{"formula": "interstitial O near the interface of monoclinic HfO2(001) on amorphous SiO2", "case": "5.2 Å into the amorphous SiO2 from interface 2, bonded to 1 O + 2 Si at charge +1, bonded to 2 Si at charge -2", "xc": "r²SCAN", "remark": "one site in one model; a metastable level in HSE06; the defect moves or rebonds away from this site; not converged with the cell's size; the same calculation in HSE06 missed its lab check", "(-1/-2) charge transition level above the VBM of monoclinic HfO₂ [eV]": 1.14}